compound & symmetry & case & method & remark & result \\
\hline
Pbcn ZrO2 (011) slab in vacuum (12 cation layers) & - & indices in the a, b, c = 5.0, 5.6, 5.2 Å setting, adsorbate-free & LDA on r2SCAN+rVV10 geometries & not checked against measurements; the Pbcn crystal isn't quite a minimum; it may have no barrier to the lower form; only metastable & surface energy σ (mean of both faces) 1.82 J m⁻²; relative energy ΔE referenced to monoclinic P21/c bulk 562.3 meV per cation \\
Pbcn Hf0.5Zr0.5O2 (111) slab in vacuum (5 cation layers) & - & layered order with alternate Hf and Zr planes, 4.9 × 5.7 × 5.2 Å reference cell for indices, -1.5% biaxial lattice strain, no surface passivation & r2SCAN+rVV10 & not checked against measurements; it may have no barrier to the lower form; only metastable & surface energy σ (mean of both faces, relative to the equally strained crystal) 1.64 J m⁻²; excess energy over the strain-free bulk monoclinic polymorph (P21/c) 626.1 meV per cation; E_rel with respect to the lowest minimum located for this film 97 meV per cation; vacuum level on the side the polarization points toward minus that on the opposite side 0.11 eV \\
Co & Fm-3m & (11 -1 1) surface, unreconstructed, vicinal to (100) & LDA on rescaled PBEsol geometries & not checked against measurements & surface energy σ 3.30 J m⁻² \\
freestanding (211)-oriented antipolar Pbca HfO2 thin film with a thickness of 2 cation layers & - & indices in the a, b, c = 10.0, 5.2, 5.0 Å setting, adsorbate-free & PBEsol on r2SCAN+rVV10 geometries & not checked against measurements; it may have no barrier to the lower form; only metastable & surface energy σ (mean of both faces) 1.30 J m⁻²; relative energy ΔE referenced to monoclinic P21/c bulk 946.7 meV per cation; absolute vacuum-level difference between the two surfaces 0.00 eV \\